First-principles data

When trigonal KLaFeC6N6 (P-31c) is calculated with r2SCAN, the enthalpy of formation is -0.3 eV per atom.